amorphous gallium zinc oxide with an atomic Ga:Zn ratio of 1:2, Ga atom (bonded to 4 O; 2.90 Å from the defect) at an O vacancy holding two H (charge +2; as one H on metal and a hydroxyl; the missing O was bonded to 2 Ga and 1 Zn; nearest metals Ga at 1.9 Å, Ga at 1.9 Å, Ga at 2.9 Å, Zn at 3.0 Å and Zn at 3.3 Å) by DFT (r2SCAN) (remark: not checked against measurements; a learned potential made the glass; without the cell's charged background, about 0.2 eV higher per unit of positive charge; with the core hole its sign may differ) -> initial-state gallium 1s core-electron binding energy minus its mean value in the film without defects 0.86 eV, initial-state Ga 1s core-level binding energy shift relative to the same atom in the defect-free structure 0.51 eV
H-modified Mo(110) (10.7 H nm⁻² added to the bare surface), recoil ejection of MoH from the surface, outward-normal kick to the whole MoH group incl. shared ligands, 10 Mo-Mo, 2 Mo-H and 2 H-Mo bonds to the surface, Mo 1.06 Å below the highest atom, 0.84 nm² cell, 0 K by r2SCAN molecular dynamics (remark: this method missed its lab check on differences between elements' cohesive energies; it passes close to another atom) -> threshold recoil energy (at which the Mo leaves as Mo) 8.49 eV
dinickel silicide (space group Pnma, no. 62), K_Si defect, chemical-potential range limited by precipitation of the pure elements or by vacancies forming spontaneously, without other compounds as competing phases by PBEsol on r2SCAN geometries (remark: not checked against measurements) -> solution energy of K under Ni-rich conditions, relative to bulk K 4.36 eV, solution energy of K under Si-rich conditions, relative to bulk K 6.23 eV
aqueous cleavage of the Ge-O bond of Ge(OH)3-OSiH3 (a cluster model of SiGe's oxide) by oxalic acid, 3 additional explicit water molecules, 1 M etchant, associative pathway, not the lowest path found by PBE0-D3(BJ)/SMD//B3LYP-D4 (remark: this method missed its lab check) -> Gibbs free energy barrier at 25 °C (largest rise from the reactants or any preceding minimum) 52.2 kJ mol⁻¹
Nb_Ta substitutional defect in amorphous Ta40W35Si25, site-averaged by PBEsol on r2SCAN geometries (remark: not checked against measurements; a learned potential made the glass; only 2 sites gave a value) -> ΔE_sub, reference: bulk Nb, bulk Ta -0.05 eV
bare GaN(10-10), surface Ga atom (bonded to 4 N, and to Ga of the adsorbate; 1.1 Å below the adsorbate-free surface's top heavy atom) beside reacted GaMe3 (split into CH3Ga (on Ga and N) and 2 × CH3 (on Ga)), coverage 1.01 per nm² by r2SCAN ΔSCF on r2SCAN+rVV10 geometries (remark: its lab check passed, but had no case like this; other products may be lower) -> Ga 2p3/2 CLS relative to the substrate component 0.15 eV, ΔBE_initial(Ga 2p3/2) vs. substrate peak 0.17 eV, final-state component of the Ga 2p3/2 CLS (referenced to the substrate line) -0.02 eV
HCO adsorbed on Ru(0001) with an O precoverage of 11.8 nm⁻², slab area 1.02 × 10⁻¹⁴ cm² per cell by rev-vdW-DF2 (remark: this method missed its lab check on clean surfaces; an adsorbed state may be short-lived) -> adsorption energy relative to that on the clean surface (positive = destabilized) 0.78 eV
hafnium nitride (space group Fm-3m, no. 225), Be_N defect by PBEsol on r2SCAN geometries (remark: not checked against measurements) -> Be impurity formation energy, referenced to bulk Be and N2 4.76 eV